First-principles data

crystal & symmetry & case & theory & remark & work function [eV] & experiment \\
\hline
LaAgInGa & F4̄3m & (110) face, 12.6 Å film & r2SCAN & - & 3.83 & - \\
CaAg2Zn2 & I4/mmm & (100) surface, 8.2 Å film & PBEsol & - & 3.87 & - \\
Co₃Ga & I4/mmm & (100) face, 3.6 Å film & r2SCAN & - & 4.38 & - \\
bcc elemental tantalum & - & (311) face, 5.4 Å film & HSE12s & - & 3.72 & Ta (Im-3m): work function = 4.12 eV (mean of several measurements) \\
Hf₄AuZnN₂ & P6̄m2 & (112̄0) face, 6.4 Å film & r2SCAN & - & 3.35 & - \\
BaRh₂Zn & R3̄m & (112̄0) face, 6.6 Å film & PBEsol & - & 3.51 & - \\
La₃AuGa₃Ge₂ & P6̄2m & (101̄0) face, 6.3 Å film & HSE06 & - & 2.62 & - \\
HfS₂ (hafnium(IV) sulfide) & - & N incorporated on the S sublattice in a sheet, 1 in 24 & PBEsol & doubtful & 6.57 & - \\